DFT results

ordered Ge0.5Si2.5N4 [No. 6]
functional: r2SCAN
a: 7.660 angstrom
b lattice parameter: 2.934 angstrom
cell parameter along the c axis: 7.683 angstrom

ordered AlP0.2As0.8 [No. 160], (11-20) face, slab thickness = 8.0 Å
functional: WC
electron affinity: 4.3 eV

PtSeTe [P3m1], (11-20) surface, 5.9 Å film
functional: PBE
workfunction: 5.2 eV

diamond-cubic germanium, (111) face, 16.6 Å layer with hydrogen surface passivation
functional: PBE
ionization potential: 4.4 eV

intermetallic Na2CdPb [No. 216], (110) face, slab thickness = 5.3 Å
functional: WC
surface energy: 0.4 J m⁻²

strontium zirconium titanium oxide (Sr2ZrTiO6) [No. 87]
functional: HSE03
remark: doubtful: it includes the strain energy of another functional's geometry
E_mix (ref. SrTiO3 and SrZrO3, both I4/mcm): 7.777 meV per atom

Au [Fm-3m], (110) surface, 17.2 Å film
functional: PET-OMAD-S (machine-learned potential)
surface energy: 1.2 J m⁻²
experimental value: Au (Fm-3m): mean surface energy 1.41 J/m² (near melting point)

SnSi3Ge4 [P1], C substituting for Ge (site 1 of 4), 1 in 16
functional: PBE0
calculated maximum gap around the Fermi energy: 1.157 eV
calculated energy separation between the highest filled and lowest empty states: 1.157 eV

intermetallic WMo2 [No. 63], (001) face, slab thickness = 11.1 Å
functional: PET-OMAD-S (machine-learned potential)
surface energy: 3.2 J m⁻²

PtTe2 [P-3m1], neutral Te vacancy, 27-atom cell
functional: PBE
N(E) within ~0.4 eV of E_F: 0.407 states/eV per atom

Al2In3P3Sb2 [No. 8]
functional: HSE06
calculated energy gap: 1.2 eV

ordered Cd0.5Zn0.5Cl2 [No. 12], two-dimensional (2D) nanosheet, 2 monolayers
functional: HSE06@PBE
calculated energy gap: 5.2 eV